First-principles data

Cs2AuCl (cesium gold chloride) [Cmcm, #63] by PET-MAD-S 1.6 (machine-learned potential) => bulk modulus 13 GPa
AlSbSiS [P3m1, #156] by MACE-MPA-0+D3(BJ) (machine-learned potential) => bulk modulus 33 GPa